Calculated properties

the gas-phase dissociative ionization e⁻ + Co(CO)(NO)(NCMe) → Co(CO)(NO) + MeCN⁺ + 2 e⁻, NCMe: acetonitrile
functional: r²SCAN-D4//ωB97X-D3(BJ)
remark: not checked against measurements
thermochemical threshold energy at 0 K: 13.07 eV

gas-phase bond fission of MoI5 yielding MoI4 + I
functional: r²SCAN-D4//ωB97X-D3(BJ)
remark: not checked against measurements
bond dissociation energy at 0 K: 0.71 eV

gas-phase reaction SiCl3(CH2CH2CH3) + Si(OCH3)(OSiH3)3 → Si(OSiH3)3(OSiCl2(CH2CH2CH3)) + CH3Cl, second reactant: a molecular model of a methoxy group; surface modeled: silica
functional: r²SCAN-D4//ωB97X-D3(BJ)
remark: not checked against measurements
activation enthalpy at 298 K (from separated reactants, singlet path): 210.7 kJ/mol

rock salt AlN with Zn on 8.33% of the cation sites and V on 4.17% of the cation sites, stress-free, one quasi-random Al42Zn4V2N48 cell
functional: LDA
remark: not checked against measurements
lattice constant a: 4.041 Å

amorphous InGaZnO4, O atom (bonded to 1 In, 2 Ga and 1 Zn; 3.28 Å from the defect) at an O vacancy (charge 0; the missing O was bonded to 1 In, 1 Ga and 1 Zn; nearest metals Ga at 1.8 Å, In at 2.1 Å, Zn at 2.4 Å, Ga at 2.8 Å and Ga at 3.2 Å)
functional: LAK on r²SCAN geometries
remark: such values missed their lab check; a learned potential made the glass; it may ionize in a larger cell; the sign means little, as η is near 1
quadrupole coupling C_Q of ¹⁷O: -1.35 MHz

B4 OZn, arsenic at the oxygen position, charge -1, no free-carrier scattering, averaged over directions
functional: HSE06 (partly with r²SCAN force constants) + T-matrix and Boltzmann transport
remark: the same calculation in r2SCAN missed its lab check on dopants that give free carriers; the defect's scattering is probably a little low
lattice thermal conductivity at 300 K (1e17 defects/cm³): 54.1 W/(m K)
lattice thermal conductivity at 300 K (1e18 defects/cm³): 53.2 W/(m K)
lattice thermal conductivity at 300 K (1e19 defects/cm³): 47.5 W/(m K)
lattice thermal conductivity at 300 K (1e20 defects/cm³): 30.9 W/(m K)
lattice thermal conductivity at 300 K (1e21 defects/cm³): 12.9 W/(m K)

α-GaN, phosphorus interstitial
functional: r2SCAN
remark: the guest may have taken a host atom's site
Bader charge of the P atom (defect charge +5): 3.47 e

NH3/graphene (one molecule, free-standing sheet, one C6 ring missing, 6 rim C replaced by O), in its physisorption well
functional: r²SCAN+rVV10
largest displacement of an atom of the sheet: 0.02 Å
net spin moment: 0.00 μB

pair of bare Cu(111) and, as its reference, amorphous HfO2 with 6.7 OH/nm², initial uptake of HfCl4 after the inhibitor 3-hexyne (100 Pa; a layer with a one-molecule gap in each cell wherever it stays), precursor at 10 Pa
functional: transition-state theory on optB88-vdW//r²SCAN+rVV10 (no better than guessing on published processes)
remark: r2SCAN+rVV10 missed its lab check on sticking probabilities; first steps on ideal surfaces, not a film's selectivity; one patch of a glass that a learned potential made; the limits are for a further step that takes 1 s or no time; this approach missed its lab check on selectivity; uptake on HfO2 may be too high
lower limit of log10 of the uptake rate on Cu(111) over that on HfO2 (150 °C): -8.1
lower limit of log10 of the uptake rate on Cu(111) over that on HfO2 (250 °C): -9.6
lower limit of log10 of the uptake rate on Cu(111) over that on HfO2 (350 °C): -10.6
upper limit of log10 of the uptake rate on Cu(111) over that on HfO2 (150 °C): 0.0
upper limit of log10 of the uptake rate on Cu(111) over that on HfO2 (250 °C): 0.0
upper limit of log10 of the uptake rate on Cu(111) over that on HfO2 (350 °C): 0.0

(In, Sb) co-doped anatase TiO2 (2 In_Ti + 2 Sb_Ti in 8 f.u.), lowest arrangement found, stress-free, space group P2221
functional: PBEsol
remark: not checked against measurements
lowest zone-center optical phonon (24-atom cell, no LO-TO splitting): 52 cm-1
highest zone-center optical phonon (24-atom cell, no LO-TO splitting): 784 cm-1

4H-SiC in P63mc, Er on C's site, on the 2a site with 4 Si neighbours at a mean 1.89 Å
functional: G₀W₀@r²SCAN + r²SCAN relaxation energies
remark: an unsure finite-size correction; the host's gap may be too narrow; not converged with the cell's size; not checked against measurements; 4f levels left out
transition level above valence band (+4/+3): 0.62 eV
transition level above valence band (+3/+2): 1.31 eV

molybdenite (MoS2) in P63/mmc, phosphorus at the sulfur position next to oxygen at the sulfur position, 2H polytype, at the measured lattice, charge -1, atom: Mo with 1 O at 2.06 Å, 4 S at 2.39 to 2.42 Å and 1 P at 2.44 Å, 2.1 Å from the defect
functional: PBEsol ΔSCF on r²SCAN geometries
remark: such values missed their lab check, which had only other elements
core-level Mo 3d binding-energy shift (relative to the perfect crystal): -0.46 eV